With HSE, we obtain for Sr substituting for Ti in B2 TiRu (Pm-3m) (1 in 16) a mean density of states in a window of roughly ±0.4 eV centred on E$_{F}$ of 0.193 states/eV per atom.
With OFR2, we obtain for the $\mathrm{V_{Zr}}^{0}$ defect (site 2 of 3) in Zr$_{3}$Ti$_{4}$NiSi$_{8}$ (#6) (32-atom cell, from the pure elements) (remark: doubtful: it includes the strain energy of another functional's geometry) an energy of formation of 3.36 eV.
Calculations on In$_{2}$GaB$_{7}$N$_{10}$ (#1) with r²SCAN yield a density of 5.415 g/cm3, a ⟨d$_{NN}$⟩ of 1.634 Å, a cell length a of 4.900 Å, a cell length b of 5.570 Å, a unit-cell edge length c of 6.337 Å and a mean separation ⟨d⟩ between gallium and its 4 closest neighbors of 1.890 Å.
With rVV10, we obtain for a freestanding sheet of BiSbSeTe$_{2}$ (#8) (1 layer) a cleavage energy of 0.42 J/m^2.